Simulation summary

Within DFT-PBEsol, trigonal RbCs5P2 (P3m1, trigonal) (remark: without LO-TO splitting) is found to have a highest zone-center phonon of 147 cm⁻¹.
orthorhombic AgPtCuAl (Pmmm, orthorhombic) was studied in vdW-DF-cx (remark: doubtful: the cell and its end members may not have kept one structure), where its energy of mixing from Pt2CuAl and Ag2CuAl in the P4/mmm structure equals 11.47 meV/atom.
orthorhombic Mg3ZnO4 (Pmmm, orthorhombic) (at 16 GPa) was studied in SCAN+rVV10, where its volume equals 9 Å³ per atom.
Within DFT-r2SCAN, InAlPAs (Pmm2) (remark: without LO-TO splitting) is found to have a highest zone-center phonon of 413 cm⁻¹.
Within PET-OMat-S (machine-learned potential), tetragonal Ti4RhPd (P4/mmm, tetragonal) (-3% biaxial strain in the (001) plane, other dimensions held) is found to have an energy relative to the unstrained cell of 31.69 meV/atom and a mean in-plane stress, positive in tension of -11.49 GPa.
Within DFT-r2SCAN, In6P3BiSb2 (P3m1) is found to have a lowest optical phonon at the zone centre (negative if imaginary) of 21.03 cm⁻¹.
orthorhombic V3Al (Cmmm, orthorhombic) was studied in MS2, where its calculated band gap equals 0.0 eV. In experiments on V3Al (phase not stated), the band gap is 0 eV (a metal, no gap).
Within DFT-r2SCAN, tetragonal HfAu2Cu (P4/mmm, tetragonal) (on the lattice of TaAu2Cu) is found to have a density of states within about 0.2 eV of the Fermi level of 0.492 states/eV per atom.
Within DFT-PBEsol, orthorhombic InGaPSb (P2221, orthorhombic) is found to have a bulk modulus of 58 GPa.
Within MACE-MPA-0 (machine-learned potential), tetragonal Mg4PdAg (P4/mmm, tetragonal) (remark: doubtful: it relaxed to a cell whose proportions differ from the given one's by over 8%; without LO-TO splitting) is found to have a highest zone-center phonon of 277 cm⁻¹.
InGa3N4 (Pmm2) was studied in DFT-r2SCAN, where its longest distance from Ga to its first shell of neighbours equals 1.984 Å.
Within DFT-PBEsol, rhombohedral Mg3HgO4 (R-3m, rhombohedral) is found to have a formation energy of -2.1 eV per atom.
Within HISS, tetragonal MgMn4Se2Te3 (I-4m2, tetragonal) is found to have a volume of 30 Å³ per atom.
rhombohedral CdZn3S3Se (R3m, rhombohedral) (+1.5% shear strain between [0001] and [11-20]) was studied in Stillinger-Weber (force field) (remark: without LO-TO splitting), where its highest zone-center phonon equals 455 cm⁻¹.
W2C (Pnnm) was studied in DFT-r2SCAN, where its volume equals 12 Å³ per atom.
Al4AsSb3 (P-4m2) was studied in DFT-PBEsol (remark: doubtful), where its static dielectric constant equals 13.
cubic MnNi7 (Fm-3m, cubic) was studied in PBEsol+SOC, where its magnetic moment equals 1.0 μB per atom.
rhombohedral CsYS2 (R-3m, rhombohedral) was studied in DFT (LDA), where its volume equals 27 Å³ per atom.
tetragonal BaAgGa6 (P4/mmm, tetragonal) was studied in DFT-PBEsol, where its formation energy equals -0.3 eV per atom.
tetragonal MgHgZn2Se4 (I-42m, tetragonal) was studied in MS0, where its electron effective mass equals 0.13 electron masses.
monoclinic Ba2LaZrO6 (C2/m, monoclinic) (-0.8% uniaxial strain along [010]) was studied in DFT-r2SCAN, where its longest distance from Zr to its first shell of neighbours equals 2.112 Å and its mean transverse strain equals 0.212 %.
TiMoPd (P4/nmm) was studied in DFT (LDA), where its density of states within about 0.2 eV of the Fermi level equals 0.660 states/eV per atom.
orthorhombic RuGa2 (Fddd, orthorhombic) was studied in DFT (LDA), where its volume equals 14 Å³ per atom.
MgBePH (P3m1) was studied in DFT-PBEsol (remark: without LO-TO splitting), where its highest zone-center phonon equals 1495 cm⁻¹.